{"formula": "HZO (HfZrO4)", "sg": "I4_1/a, #88", "xc": "DFT-HSE06", "theoretical smallest direct band-gap energy E_g,dir [eV]": 6.03}
{"formula": "Ni10O9", "sg": "R-3m, #166", "xc": "DFT-r2SCAN", "theoretical smallest direct band-gap energy E_g,dir [eV]": 1.68}